Li2AgAl (F-43m) was studied in DFT-LDA, where its density of states within about 0.2 eV of the Fermi energy equals 0.323 states/eV per atom and its average electron speed at the Fermi level equals 9.901 10⁵ m/s.
Within DFT (PBE), LiPd2Cd (Fm-3m) is found to have a density of states within about 0.2 eV of the Fermi energy of 0.200 states/eV per atom and an average electron speed at the Fermi level of 9.752 10⁵ m/s.